First-principles data

Ti2WIn (P4/mmm, no. 123) by HSE06 → electronic density of states near the Fermi level (within about 0.2 eV) 0.433 states/eV per atom, average electron speed at the Fermi level 4.630 10⁵ m/s
SrNi2Al3 (P6/mmm, no. 191) by LDA → electronic density of states near the Fermi level (within about 0.2 eV) 0.814 states/eV per atom